Simulation summary

monoclinic In₂Al₅AsSb₃P₃ [Cm, No. 8] by PBEsol -> mean separation ⟨d⟩ between antimony and its 4 closest neighbors 2.682 Å, mean separation ⟨d⟩ between phosphorus and its 4 closest neighbors 2.454 Å
In2GaAlSb3As [Cm] by PBEsol -> mean separation ⟨d⟩ between antimony and its 4 closest neighbors 2.723 Å, mean separation ⟨d⟩ between arsenic and its 4 closest neighbors 2.597 Å